Calculated properties

formula, symmetry, system, theory, result
GeSbTe3, R-3, carriers: both, "HSE06 with spin-orbit coupling where it matters, at 300 K", conduction-band DOS effective mass from HSE06 0.15 m₀; HSE06 hole DOS mass 2.17 m₀
InSbS3, Pnma, carriers: electrons, "HSE06 with spin-orbit coupling where it matters, at 300 K", conduction-band DOS effective mass from HSE06 0.86 m₀
ZnAg2SiO4, I-4, -, HSE06 hybrid DFT, conduction-band DOS effective mass from HSE06 0.36 m₀; electron Fermi-surface complexity factor calculated with the HSE06 hybrid functional 1; minimum eigenvalue of the electron effective mass tensor at the HSE06 level 0.36 m₀; effective mass m* of electrons along the axis of largest mass from the HSE06 hybrid functional 0.39 m₀; assured electron complexity factor (HSE06) 1; assured electron density-of-states effective mass (HSE06) 0.36 m₀
Sn9TiZr6Ca16N32, C2/m, carriers: electrons, "HSE06 with spin-orbit coupling where it matters, at 300 K", conduction-band DOS effective mass from HSE06 1.07 m₀
Si6As8Se3, P3m1, -, "HSE06 with spin-orbit coupling where it matters, at 300 K", conduction-band DOS effective mass from HSE06 0.41 m₀
InGe2Se, P3m1, carriers: electrons, "HSE06 with spin-orbit coupling where it matters, at 300 K", conduction-band DOS effective mass from HSE06 0.07 m₀
MgCdZn2Te4, Pm, carriers: both, "HSE06 with spin-orbit coupling where it matters, at 300 K", conduction-band DOS effective mass from HSE06 0.14 m₀; HSE06 hole DOS mass 0.48 m₀
ScAsSe3, P63/m, carriers: electrons, "HSE06 with spin-orbit coupling where it matters, at 300 K", conduction-band DOS effective mass from HSE06 1.80 m₀
TiMg2S4, Imma, -, "HSE06 with spin-orbit coupling where it matters, at 300 K", conduction-band DOS effective mass from HSE06 0.86 m₀
Zn2Cd3TeSe4, Imm2, -, "HSE06 with spin-orbit coupling where it matters, at 300 K", conduction-band DOS effective mass from HSE06 0.12 m₀
ScAl5C4O, R3m, -, "HSE06 with spin-orbit coupling where it matters, at 300 K", conduction-band DOS effective mass from HSE06 1.04 m₀
ordered InI0.5Cl0.5, I-4m2, carriers: electrons, "HSE06 with spin-orbit coupling where it matters, at 300 K", conduction-band DOS effective mass from HSE06 0.67 m₀
GaAs5, Pbam, carriers: electrons, "HSE06 with spin-orbit coupling where it matters, at 300 K", conduction-band DOS effective mass from HSE06 0.50 m₀
BaMgCdAs2, P4/nmm, carriers: both, "HSE06 with spin-orbit coupling where it matters, at 300 K", conduction-band DOS effective mass from HSE06 0.46 m₀; HSE06 hole DOS mass 1.69 m₀
GaZnF5, P-1, carriers: electrons, "HSE06 with spin-orbit coupling where it matters, at 300 K", conduction-band DOS effective mass from HSE06 0.48 m₀
In2SeS2, P-3m1, -, "HSE06 with spin-orbit coupling where it matters, at 300 K", conduction-band DOS effective mass from HSE06 0.60 m₀
spinel magnesium gallium oxide, Fd-3m, -, HSE06 hybrid DFT, conduction-band DOS effective mass from HSE06 0.31 m₀; electron Fermi-surface complexity factor calculated with the HSE06 hybrid functional 1; minimum eigenvalue of the electron effective mass tensor at the HSE06 level 0.31 m₀; effective mass m* of electrons along the axis of largest mass from the HSE06 hybrid functional 0.31 m₀; minimum same-k energy spacing from the lowest conduction band to the next near the conduction band minimum in HSE06 2.88 eV; assured electron complexity factor (HSE06) 1
silicon monophosphide (SiP), P-3c1, carriers: electrons, "HSE06 with spin-orbit coupling where it matters, at 300 K", conduction-band DOS effective mass from HSE06 3.61 m₀
chalcopyrite SnBeP2, -, -, "HSE06 with spin-orbit coupling where it matters, at 300 K", conduction-band DOS effective mass from HSE06 0.87 m₀
ordered MgSe0.75S0.25, R-3m, -, "HSE06 with spin-orbit coupling where it matters, at 300 K", conduction-band DOS effective mass from HSE06 0.65 m₀
ordered GeSe0.25S0.75, P-1, -, "HSE06 with spin-orbit coupling where it matters, at 300 K", conduction-band DOS effective mass from HSE06 1.87 m₀
CdSrO2, Fd-3m, -, "HSE06 with spin-orbit coupling where it matters, at 300 K", conduction-band DOS effective mass from HSE06 0.29 m₀
PtGeS, Pca21, carriers: electrons, "HSE06 with spin-orbit coupling where it matters, at 300 K", conduction-band DOS effective mass from HSE06 0.45 m₀
PbSr3SeS3, Pm-3m, carriers: electrons, "HSE06 with spin-orbit coupling where it matters, at 300 K", conduction-band DOS effective mass from HSE06 0.13 m₀
Ca9Zr5Sn4N18, C2/m, carriers: electrons, "HSE06 with spin-orbit coupling where it matters, at 300 K", conduction-band DOS effective mass from HSE06 1.09 m₀
TlGaF6, R-3, -, "HSE06 with spin-orbit coupling where it matters, at 300 K", conduction-band DOS effective mass from HSE06 0.57 m₀
orthorhombic germanium(II) sulfide, Pnma, -, "HSE06 with spin-orbit coupling where it matters, at 300 K", conduction-band DOS effective mass from HSE06 0.35 m₀
alpha-GeSe, Pnma, carriers: electrons, "HSE06 with spin-orbit coupling where it matters, at 300 K", conduction-band DOS effective mass from HSE06 0.15 m₀
YInS2, R-3m, -, "HSE06 with spin-orbit coupling where it matters, at 300 K", conduction-band DOS effective mass from HSE06 2.00 m₀